Simulation summary

At the DFT-r2SCAN level, a neutral vacant N site (next to 3 Mo and 3 V) in MoV2TiN4 (#156) (32-atom cell) shows an average displacement of first-nearest-neighbor atoms away from the defect site of 0.040 angstrom and a largest displacement of a host atom of 0.082 angstrom. According to DFT-r2SCAN, a neutral vacant Au site in Zn3AuSr (#107) (25-atom cell) has an average displacement of first-nearest-neighbor atoms away from the defect site of -0.086 angstrom and a largest displacement of a host atom of 0.385 angstrom. At the DFT-r2SCAN level, a neutral Fe-on-La antisite in FeTi2LaO6 (#146) (40-atom cell) shows an average displacement of first-nearest-neighbor atoms away from the defect site of -0.329 angstrom and a largest displacement of a host atom of 0.330 angstrom. According to DFT-r2SCAN, a neutral P vacancy (next to 1 Al and 3 In) in In2AlP3 (C222) (24-atom cell) has an average displacement of first-nearest-neighbor atoms away from the defect site of -0.114 angstrom and a largest displacement of a host atom of 0.518 angstrom. At the DFT-r2SCAN level, a neutral Cu-on-Pt antisite (4-fold site) in CuPt3Ba2Ge4 (#115) (30-atom cell) shows an average displacement of first-nearest-neighbor atoms away from the defect site of -0.003 angstrom and a largest displacement of a host atom of 0.022 angstrom. At the DFT-r2SCAN level, a neutral vacant Zn site (next to 4 S) in Zn3Cd3S4Se2 (#115) (24-atom cell) shows an average displacement of first-nearest-neighbor atoms away from the defect site of 0.066 angstrom and a largest displacement of a host atom of 0.074 angstrom. At the DFT-r2SCAN level, a neutral vacant In site (11-fold site) in In5IrZr (#123) (28-atom cell) shows an average displacement of first-nearest-neighbor atoms away from the defect site of -0.085 angstrom and a largest displacement of a host atom of 0.542 angstrom. According to DFT-r2SCAN, a neutral vacant Zn site in ZnMgO2 (#186) (32-atom cell) has an average displacement of first-nearest-neighbor atoms away from the defect site of 0.204 angstrom and a largest displacement of a host atom of 0.237 angstrom.